crystal	space group	case	functional	remark	result
fluorinated (1̄11) face of monoclinic-phase HfO₂ carrying 18.3 fluorine atoms per square nanometer	-	surface F atom (bonded to Hf; 0.5 Å below the adsorbate-free surface's top heavy atom) beside intact adsorbed BuSH, coverage = 0.76/nm2	r²SCAN ΔSCF on r²SCAN+rVV10 geometries	its lab check passed, but had no case like this; the surface is metastable, as it has a lower form; a bond of the surface opens	core-level F 1s binding energy (from the vacuum level of the adsorbate-free surface, calibrated to one measured line) 691.16 eV
Fe-doped Σ5 (210)[001] symmetric tilt grain boundary of bcc Mo	-	A = 0.89 nm² per solute	DFT-PBEsol	only its sign in r2SCAN was checked against measurements	Rice-Wang change in the work of separation per solute atom (negative if embrittling) (solute at its most stable site on either fracture surface) 0.24 eV
monolayer of MoS2, then modified (S replaced by Cl: 2.9 per nm²)	-	recoil ejection of MoCl2 from the surface, kick along the outward normal to the group MoCl2 as a whole with ligands that it shared with its neighbours, which has 4 Mo-S and 4 Cl-Mo bonds to the surface and whose Mo lies 1.90 Å below the highest atom, 1.40 nm² cell at 0 K, one trajectory after a recoil of 13.12 eV	r²SCAN molecular dynamics	-	force pulling the MoCl2 back (at 159.54 fs) 0.96 eV/Å; force pulling the MoCl2 back (at 199.58 fs) 0.61 eV/Å; force pulling the MoCl2 back (at 242.05 fs) 0.44 eV/Å; force pulling the MoCl2 back (at 297.26 fs) 0.29 eV/Å
bare (100) face of MgO	-	surface Mg atom (bonded to 5 O, and to O of the adsorbate; 0.1 Å above the adsorbate-free surface's top heavy atom; one of 2 alike) beside reacted hexafluoroacetylacetone (enol) (split into C5HF6O2 (on Mg) and H (on O)), coverage = 0.71/nm2	HSE06 ΔSCF on r²SCAN+rVV10 geometries	its lab check passed, but had no case like this; its calibration, in a metal, may not carry over; other products may be lower	core-level Mg 2p3/2 binding energy (from the vacuum level of the adsorbate-free surface, calibrated to one measured line) 54.07 eV
α-quartz silicon dioxide	-	(Liᵢ + Ge(Si)) complex, charge +1, atom: O with 1 Si at 1.64 Å, 1 Ge at 1.77 Å and 1 Li at 1.93 Å, 1.8 Å from the defect	PBEsol ΔSCF on r²SCAN geometries	such values missed their lab check	core-level O 1s binding-energy shift (relative to the perfect crystal) 1.22 eV
substitutional Ir impurity at a lattice site 3.7 Å beneath the (110) surface of Cu	-	-	r²SCAN+rVV10 on rescaled rev-vdW-DF2 geometries	the same calculation in rev-vdW-DF2 missed its lab check on pure metals	substitution energy (Ir taken from solid Ir, Cu returned to solid Cu) 0.18 eV
non-crystalline In-Ga oxide of metal composition In:Ga = 1:5	-	O atom (bonded to 1 In and 3 Ga; to 1 In and 2 Ga without the defect; 2.64 Å from the defect) at an O vacancy with two H 4.0 and 5.8 Å away (charge +2; as one H on metal and a hydroxyl; the missing O was bonded to 3 Ga; the metals nearest to the vacant site are Ga at 2.1 Å, Ga at 2.2 Å, Ga at 2.6 Å, Ga at 2.8 Å and Ga at 3.0 Å)	DFT (r2SCAN)	such values missed their lab check; a learned potential made the glass; includes a lasting rearrangement of the glass	quadrupole coupling C_Q of ¹⁷O 2.31 MHz; field-gradient asymmetry η 0.49
gas-phase ligand transfer Ti(N(CH₃)₂)4 + BCl₃ -> Ti(N(CH₃)₂)3Cl + BCl₂N(CH₃)₂	-	-	ωB97X-D3(BJ)	-	activation entropy at 298 K and 1 bar (from separated reactants, singlet path) -215.6 J/(mol K); zero-point contribution to the activation enthalpy (from separated reactants, singlet path) 14.6 kJ/mol
amorphous multicomponent oxide with In, Ga and Zn cations in a mole ratio of 2:1:2	-	O atom (bonded to 1 In and 2 Zn; to 2 In and 2 Zn without the defect; 3.78 Å from the defect) at an O vacancy holding two H (charge +2; as one H on metal and a hydroxyl; the missing O was bonded to 3 In and 1 Zn; nearest metals Zn at 1.9 Å, In at 2.1 Å, In at 2.2 Å, Ga at 3.7 Å and In at 3.8 Å)	HSE06 on r²SCAN geometries	such values missed their lab check; a learned potential made the glass; the sign means little, as η is near 1	quadrupole coupling C_Q of ¹⁷O -3.69 MHz
HZO	Pc, no. 7	(Sr(Hf) + Sc(Hf)) complex, ordered alloy, lowest-energy configuration for each charge state	hybrid DFT (HSE06)	the pair may not be bound; not checked against measurements	transition level above valence band (-1/-3) 1.62 eV; pressure coefficient of the transition level's height above the valence band (-1/-3) 7 meV/GPa; pressure coefficient of the transition level's depth below the conduction band (-1/-3) 3 meV/GPa
clean (110) facet of RuAl	-	ordered monolayer of the carboxylic acid C8H8O2 (R-COOH → RCOO* + ½ H2, R = benzyl), 3.19 molecules per square nanometre, with 2 in the computational cell	optB88-vdW on rev-vdW-DF2 geometries	this kind of calculation missed its lab check; r2SCAN+rVV10's magnetism here may be an artefact; such changes were mostly too negative; noisy by about 0.05 eV; a ring has leant over, and binds through its carbons	change in work function on coating -1.21 eV
reaction Si2H6* → 2 SiH3* on Ni/Si-terminated NiSi(111) precovered with 1.9 dmap per nm²	-	1.54 nm² cell, dmap: 1-dimethylamino-2-propoxide	harmonic transition-state theory on r²SCAN+rVV10//rev-vdW-DF2	the same calculation in rev-vdW-DF2 missed its lab check on clean surfaces' barriers; an adsorbed state may be short-lived; the layer has a lower arrangement that the search missed	log10 of the forward rate constant in s⁻¹ (200 °C) 8.1; log10 of the forward rate constant in s⁻¹ (300 °C) 8.8; log10 of the forward rate constant in s⁻¹ (400 °C) 9.3
2H-tungsten diselenide	P6₃/mmc, no. 194	(Re(W) + N(Se)) complex, 2H polytype, at the measured lattice, charge 0, Cs symmetry, local vibrational mode: the 3rd highest of 4, mainly a stretch of Re-N	DFT-PBEsol	-	harmonic wavenumber 552 cm-1
stepped Si(001)-(2×1) (rebonded SB steps, otherwise clean)	-	reaction CH3* + H* → CH4(g) (recombinative desorption) at two neighbouring rebonded atoms at a step's foot (Ge-CH3 and Ge-H), 4.73 nm² simulation cell	r²SCAN+rVV10	not checked against measurements; a structure isn't fully relaxed; other bonds change too; the steps were kept buckled, though a level form with spins is lower in some methods	reaction energy (to the separated products) 1.13 eV; desorption energy of the gaseous product 0.02 eV
amorphous Ga₂O₃ (a-Ga₂O₃)	-	Ga atom (bonded to 4 O; 2.66 Å from the defect) at an O vacancy (charge +2; the missing O was bonded to 3 Ga; nearest metals Ga at 2.4 Å, Ga at 2.5 Å, Ga at 2.7 Å, Ga at 3.1 Å and Ga at 3.7 Å)	DFT (r2SCAN)	such values missed their lab check; a learned potential made the glass; includes a lasting rearrangement of the glass	quadrupole coupling C_Q of ⁷¹Ga -13.7 MHz; field-gradient asymmetry η 0.22
transition state of the gas-phase abstraction Ti(N(CH3)2)2Cl2 + SiCl3 → Ti(N(CH3)2)2Cl + SiCl4	-	doublet PES	ωB97X-D3(BJ)	-	net spin population on the first reactant's atoms 0.77
4H-silicon carbide	-	substitutional vanadium on the silicon site paired with substitutional fluorine on the carbon site, 4H, charge state -1, S = 3/2, hexagonal Si and quasi-cubic C sites, approximately Cs symmetry	DD-PBE0 on HSE06 geometries	-	net spin on all the C atoms 0.23 electrons; net spin on all the F atoms 0.07 electrons; net spin on all the Si atoms 0.51 electrons; net spin on all the V atoms 2.18 electrons
NH₂- and NH-covered beta-phase Si₃N₄(101̄0) (4.5 and 4.5 per nm², respectively)	-	Cl atom (bonded to Zr; accepting an H bond from N; one of 2 alike) of intact adsorbed ZrCl4, coverage = 0.76/nm2	HSE06 ΔSCF on r²SCAN+rVV10 geometries	its lab check passed, but had no case like this	core-level Cl 2p3/2 binding energy (from the vacuum level of the adsorbate-free surface, calibrated to one measured line) 202.71 eV
a-ZrO₂/a-Al₂O₃ stack	-	Zr atom (bonded to 6 O at 2.01 to 2.15 Å; 2.2 Å from the defect's centre; 4.7 Å into the amorphous ZrO2 from the other interface) at an O vacancy (charge +2; 5.5 Å into the amorphous ZrO2 from the interface) in a stack	hybrid DFT (HSE06)	one small model of the interface; includes a wider rearrangement of the stack	intrinsic-atomic-orbital (IAO) charge of Zr (ground state) 1.55 e
layered hexagonal (held flat) Zn0.67Mg0.33O with Ce on 2.08% of the cation sites and compensating vacancies on 2.08% of the cation sites	-	stress-free, one quasi-random Zn30Mg16CeO48 cell	HSE06 on r²SCAN+rVV10 geometries	this method missed its lab check	computed band gap (counting any defect levels) 3.17 eV
amorphous multicomponent oxide with In, Ga and Zn cations in a mole ratio of 1:3:6	-	Ga atom (bonded to 4 O at 1.82 to 1.89 Å) (the lower in coupling of 2 such), undefected host, quenched structure no. 7	HSE06 on r²SCAN geometries	such values missed their lab check; a learned potential made the glass	quadrupole coupling C_Q of ⁷¹Ga 13.7 MHz
free-standing (111) slab of polar orthorhombic (Pca21) Hf₀.₅Zr₀.₅O₂ with 6 cation layers	-	polar axis c, Hf and Zr in alternate planes, with 1 × (OH⁻ added on the positive face and H⁺ added on the negative face), doped with 1 Ti for Hf per 45 Å² cell, dopants in the outermost cation layer at the polarization's positive face	r²SCAN on r²SCAN+rVV10 geometries	the same calculation in r2SCAN+rVV10 missed its lab check	segregation energy from the film's middle (negative if favorable) -0.376 eV per Ti
zinc-blende indium(III) phosphide	F4̄3m, no. 216	Fe(In), charge -1, spin 2, about D2d symmetry, nucleus: In with 4 P at 2.54 to 2.57 Å, 4.12 Å from the atom with the most spin, mean of 4 alike	DD-PBE0 on HSE06 geometries	-	net spin on the atom (in its Voronoi cell) 0.016 electrons
the reaction chd* → cyclo[CH2CHCHCHCHCH]* + H* on Rh(111) precovered with 1.3 hfac per nm²	-	1.57 nm² cell, chd: 1,3-cyclohexadiene, hfac: hexafluoroacetylacetonate	optB88-vdW//rev-vdW-DF2	the same calculation in rev-vdW-DF2 missed its lab check on clean surfaces' barriers	activation barrier from the adsorbed reactant 0.34 eV
clean wz-ZnO(101̄0) surface	-	ordered monolayer of the sulfonic acid C8H18O3S (R-SO3H → RSO3* + H*, R = octyl, H* on a surface anion), 2.98 molecules per square nanometre, with 1 in the computational cell	rev-vdW-DF2	not checked against measurements	reaction energy per molecule (from the uncoated surface and the gas, negative if favourable) -3.34 eV; reaction energy per area (from the uncoated surface and the gas, negative if favourable) -10.0 eV/nm²
C on Ga's site with added H near the interface of Si3N4 on the polar faces of GaN	-	0.5 Å deep in GaN, interface 1, Ga-face (0001) GaN/Si₃N₄	hybrid DFT (HSE06)	one site in one model; shallow levels aren't counted; includes a wider rearrangement of the stack	stable charge with the Fermi level at the VBM of GaN 2 e; stable charge with the Fermi level at the CBM of GaN 0.00 e
ZrCl₄ adsorbed on GaN(101̄0), with one F on each top Ga and one H on each top N	-	molecular adsorption, coverage 1.01 nm⁻²	HSE06-D3//r²SCAN+rVV10	not checked against measurements; at best metastable, as a reacted form is lower in r2SCAN+rVV10	adsorption energy (negative if bound) -1.75 eV
C	Fd-3m	N on C's site next to a vacancy of C, net spin 2 μB at charge -1 and 1 μB at charge -2	HISS	this method missed its lab check	transition level above valence band (-1/-2) 5.41 eV; transition level below conduction band (-1/-2) 0.61 eV
Ge–Ge bond rupture on OH⁻ attack in aqueous medium (germanium represented by the cluster Ge(GeH₃)(OH)₂–GeH₃)	-	explicit solvation by 6 further H2O, 1 mol dm⁻³ etchant, by an associative mechanism	ωB97M-V/SMD//B3LYP-D4	this method missed its lab check; ωB97M-V's barriers for Ge and SiGe are far above those from measured etch rates	Gibbs energy barrier at 25 °C (largest rise from the reactants or any minimum reached first) 65.7 kJ/mol; log10 of the Eyring rate per bond in s⁻¹ (25 °C, 1 mol/L of etchant) 1.3; log10 of the second-order Eyring rate constant per bond in L mol⁻¹ s⁻¹ (25 °C, dilute limit) 1.3
single ZrOI₂ sheet adopting the NbOI₂ crystal structure	-	structure relaxed starting from a polar configuration	PBEsol with spin-orbit coupling	not checked against measurements; it has no polar well	computed band gap 0.87 eV
bare (111) face of Cu₂O	-	O atom (bonded to H and C; donating an H bond to O) of intact adsorbed hexafluoroacetylacetone (enol), coverage = 0.81/nm2	r²SCAN ΔSCF on r²SCAN+rVV10 geometries	its lab check passed, but had no case like this; another termination may be more stable; the surface is metastable, as it has a lower form; includes a rearrangement of the slab; at best metastable, as a reacted form is lower	core-level O 1s binding energy (from the vacuum level of the adsorbate-free surface, calibrated to one measured line) 537.65 eV; core-level O 1s binding-energy shift (relative to the substrate's own line) 1.92 eV; initial-state part of the O 1s shift (relative to the substrate's own line) -0.22 eV; final-state (screening) part of the O 1s shift (relative to the substrate's own line) 2.14 eV
polar orthorhombic (Pca21) ZrO₂ with Sc on 12.5% of the cation sites and compensating vacancies on 3.12% of the O sites	-	(001) film with ε_xx = ε_yy = +2% in the film plane, one Zr₂₈Sc₄O₆₂ SQS supercell, all polar units switched together via the tetragonal phase	DFT-PBEsol	not checked against measurements; the polar phase is strongly distorted; the tetragonal structure is distorted	energy of the reversed state relative to the start, with the dopants left in place 3.6 meV per formula unit; spontaneous polarization (half the charge switched along c) 35.9 μC/cm²